{"compound": "bare Ta(110)", "system": "surface Ta atom (bonded to 2 H and 10 Ta, and to 2 C of the adsorbate; 0.2 Å above the adsorbate-free surface's top heavy atom) beside reacted MgCp2 (split into C10H8Mg (on Ta) and 2 × H (on Ta)), coverage 0.81 per nm²", "method": "PBEsol ΔSCF on r2SCAN+rVV10 geometries", "remark": "its lab check passed, but had no case like this; other products may be lower", "BE(Ta 4f7/2) relative to the Fermi edge with single-line experimental calibration [eV]": 22.33, "Ta 4f7/2 CLS relative to the substrate component [eV]": 0.77}